| Crystal | Symmetry | System | Method | Remark | Result |
|---|---|---|---|---|---|
| cubic ordered Sn0.375Ge0.625 | P-43m | - | WC | doubtful: it includes the strain energy of another functional's geometry | energy of mixing from Ge and Sn in the Fd-3m structure 29.24 meV/atom |
| rock salt HfC | - | at 16 GPa | PBE+SOC | - | density of states within about 0.2 eV of the Fermi level 0.129 states/eV per atom |
| rock-salt CaS | Fm-3m | -0.75% biaxial strain in the (001) plane | PBEsol | - | Poisson's ratio (Hill average) 0.228; longitudinal speed of sound in a polycrystal 6.721 km/s; transverse speed of sound in a polycrystal 3.991 km/s; elastic Debye temperature 469.2 K |
| Ti | P6/mmm | - | EAM (force field) | without LO-TO splitting | top optical phonon 285 cm⁻¹ |